HSE06 + spin-orbit coupling run on C7H9N2NaO6 (P-1), hole-type charge carriers finished: Seebeck coefficient S at T = 900 K and doping concentration 1e+18 cm⁻³ = 757 μV/K, Seebeck coefficient S at T = 900 K and doping concentration 1e+19 cm⁻³ = 559 μV/K, Seebeck coefficient S at T = 900 K and doping concentration 1e+20 cm⁻³ = 359 μV/K, Seebeck coefficient S at T = 900 K and doping concentration 1e+21 cm⁻³ = 152 μV/K